Calculated properties

[DFT-r2SCAN] F impurity in the Σ5 (001) twist GB of fcc Ir, lowest-energy site, one solute atom per 0.74 nm²: nearest Ir neighbor distance of the F solute = 2.03 Å, Bader charge of the F solute = -0.66 e, Voronoi cell volume of the F solute = 15.6 Å3